DFT results

bare tetragonal SrTiO3(001), SrO-ended, ordered monolayer of the alcohol C18H38O (R-OH → RO* + H*, R = octadecyl, H* on a surface anion), coverage 4.95 molecules nm⁻², 3 per surface cell; r2SCAN+rVV10 on rev-vdW-DF2 geometries (remark: not checked against measurements); reaction energy per molecule relative to the uncoated surface and gas-phase molecules (negative = favorable) -2.81 eV
clean RuAl(110), ordered monolayer of the amine C10H6F17N (R-NH2 → RNH2*, R = 1H,1H,2H,2H-perfluorodecyl), coverage 2.66 molecules nm⁻², 1 per surface cell; rev-vdW-DF2 (remark: not checked against measurements; r2SCAN+rVV10's magnetism here may be an artefact); reaction energy per molecule relative to the uncoated surface and gas-phase molecules (negative = favorable) -1.77 eV; ΔE_rxn per unit area (vs uncoated surface + gas, negative if exothermic) -4.7 eV/nm²; work function of the bare surface 4.94 eV